* Sr2TiNbO6 (P4/mmm), -3% biaxial strain in the (001) plane: DFT-PBE electronic DOS in a window of about ±0.2 eV centered on the Fermi energy 0.191 states/eV per atom, strain energy 30.48 meV atom⁻¹, mean in-plane normal stress in the tension-positive convention -13.37 GPa
* CoMnSr2O6 (No. 123): DFT-PBE magnetization M 0.52 μB per atom
* AlGaB2N4 (No. 25): PBE+D3(BJ) average volume per atom 9.8 Å^3/atom
* Al5GaAs6 (No. 25), +1.5% biaxial strain in the (001) plane: PBE+D4 hole effective mass (harmonic mean over directions) 0.185 mₑ
* MoWTaN3 (No. 146), +4.5% biaxial strain in the (0001) plane: DFT-r2SCAN (remark: doubtful: the average over energy may be far from the value at the Fermi level itself, and can even change the other way) electronic DOS in a window of about ±0.2 eV centered on the Fermi energy 0.515 states/eV per atom
* pyrargyrite Ag3SbS3, at 1.5 GPa: DFT-PBE me* 0.42 mₑ
* stannite HgCu2SiTe4, -0.75% uniaxial strain along [110]: DFT-PBE (remark: doubtful) σ (uniaxial, tension positive) -0.375 GPa
* ordered GaSe0.5S0.5 (No. 186): PBEsol+D3 hole effective mass (harmonic mean over directions) 0.287 mₑ
* YSc4N5 (Immm), +3% biaxial strain in the (001) plane, other dimensions held: PET-OMat-S (machine-learned potential) strain energy 29.65 meV atom⁻¹, mean in-plane normal stress in the tension-positive convention 12.15 GPa
* WGeSi (No. 63), +1.6% uniaxial strain along [100], other dimensions held: SCAN strain energy 4.836 meV atom⁻¹, σ (uniaxial, tension positive) 6.866 GPa
* Nb4N2O (No. 187): MACE-MPA-0 (machine-learned potential) (remark: without LO-TO splitting) highest Γ-point phonon frequency 775 1/cm
* Ti2Y2O5Se2 (No. 139), at 4 GPa: rev-vdW-DF2 (remark: doubtful: the gap is so narrow that the bands may be crossed or inverted) calculated band gap 0.13 eV